AgZrSi [P6̄m2]; r2SCAN meta-GGA; resistivity times mean free path, ρλ (in the basal plane) 34.03 10⁻¹⁶ Ω m²; resistivity times mean free path, ρλ (along c) 13.32 10⁻¹⁶ Ω m²
BaSnN [P42/mmc]; DFT (PBEsol); elastic constant C33 57.90 GPa; elastic constant C44 37.25 GPa; Poisson's ratio (Hill average) 0.240; longitudinal speed of sound in a polycrystal 4.043 km/s; transverse speed of sound in a polycrystal 2.364 km/s; elastic Debye temperature 271.2 K
In3AlPAs3 [Pmm2], at 2 GPa; r²SCAN+rVV10+SOC; volume 25 Å³ per atom
Fr5HCl4 [I4/m]; DFT (PBEsol) (remark: doubtful); hole mass (harmonic mean over directions) 2.090 m_e
AlSc₂YN₄ [Pmmm]; RPA@r²SCAN; formation energy -1.7 eV per atom
GeSi₆C [R3m], at a pressure of 15 GPa; SevenNet-0 (machine-learned potential) (remark: without LO-TO splitting); highest zone-center phonon 722 cm⁻¹
Zn₃YMg₂ [P4/mmm]; DFT (PBEsol); lowest optical phonon at the zone centre (negative if imaginary) 90.94 cm⁻¹
BaSr2NiO4 [C2/c], at 5 GPa; r2SCAN meta-GGA; calculated band gap 1.1 eV